| Formula | Case | Functional | Remark | Result |
|---|---|---|---|---|
| amorphous-phase GeSe2 | reaction Ge-Se + NH3 → Ge-NH2 + H-Se of one molecule with one Ge-Se bond, state: pre-reaction complex, site: one bond selected for low TS energy, length: 2.4 Å, attacked Ge neighbours: 4 Se, leaving Se neighbours: 2 Ge, bond angle at leaving Se: 79° | r²SCAN+rVV10 | a learned potential made the glass | leaving-group distance d(Ge–Se_lg) at the attacked Ge 2.42 Å; d(Ge–N) between the attacked atom and the N from the molecule 2.27 Å; interatomic distance between the reacting molecule's N and the migrating H 1.02 Å; Se···H distance (leaving atom to transferred atom) 3.08 Å |
| amorphous-phase GeSe | reaction Ge-Se + CH3OH → Ge-OCH3 + H-Se of one molecule with one Ge-Se bond, at one 2.58 Å bond picked as typical, with the attacked Ge bonded to 2 Se and 1 Ge, and the leaving Se to 3 Ge at angles of 92° and 93° to the bond, in the product | r²SCAN+rVV10 | a learned potential made the glass; other bonds change too | leaving-group distance d(Ge–Se_lg) at the attacked Ge 3.44 Å; d(Ge–O) between the attacked atom and the O from the molecule 1.83 Å; interatomic distance between the reacting molecule's O and the migrating H 2.07 Å; Se···H distance (leaving atom to transferred atom) 1.49 Å |